crystal	symmetry	case	method	remark	orbital magnetoresistance with the field perpendicular to the current (three-axis average, field × mean free path = 100 T nm) [%]	orbital magnetoresistance with the field perpendicular to the current (three-axis average, field × mean free path = 1000 T nm) [%]	longitudinal Lorentz-force magnetoresistance Δρ/ρ_0 (three-axis mean, B × mean free path = 100 T nm) [%]	longitudinal Lorentz-force magnetoresistance Δρ/ρ_0 (three-axis mean, B × mean free path = 1000 T nm) [%]
La4B2CI5	No. 12	r2SCAN-relaxed structure, b < c < a	PBEsol + Boltzmann transport with a constant mean free path	not checked against measurements; without dispersion, so weakly bound layers or chains may lie too far apart	2.4	130	1.8	33
BaPd2P2	No. 123	r2SCAN lattice parameters and atomic positions	HSE06 + Boltzmann transport with a constant mean free path	not checked against measurements	0.39	13	0.11	2.3
Ag3Sb	No. 59	r2SCAN-relaxed structure, a < c < b	r2SCAN + Boltzmann transport with a constant mean free path	not checked against measurements	3.9	100	1.6	27
shandite Ni3Sn2S2	-	r2SCAN lattice parameters and atomic positions	r2SCAN + Boltzmann transport with a constant mean free path	not checked against measurements	2.0	50	1.6	25
MoNiP2	No. 194	r2SCAN lattice parameters and atomic positions	HSE06 + Boltzmann transport with a constant mean free path	not checked against measurements	1.4	65	0.66	12
Ca3Pd	No. 62	r2SCAN cell and atomic positions, with b > a > c	LAK + Boltzmann transport with a constant mean free path	not checked against measurements	6.2	130	3.2	46
ZrIr3B4	No. 176	r2SCAN lattice parameters and atomic positions	PBEsol + Boltzmann transport with a constant mean free path	not checked against measurements	0.82	31	0.53	19
Mg3Pt2Al	No. 227	r2SCAN lattice parameters and atomic positions	PBEsol + Boltzmann transport with a constant mean free path	not checked against measurements	5.0	83	2.1	22
ullmannite NiSbS	-	r2SCAN lattice parameters and atomic positions	r2SCAN + Boltzmann transport with a constant mean free path	not checked against measurements	1.2	56	0.55	15
A15 Nb3Os	Pm-3n	r2SCAN structure	HSE06 + Boltzmann transport with a constant mean free path	not checked against measurements	1.3	48	0.76	16
LaCu2Ge2	No. 139	r2SCAN lattice parameters and atomic positions	HSE06 + Boltzmann transport with a constant mean free path	not checked against measurements	0.86	28	0.52	19
Mo5SiB2 T2 phase	-	r2SCAN lattice parameters and atomic positions	r2SCAN + Boltzmann transport with a constant mean free path	not checked against measurements	4.4	62	2.4	25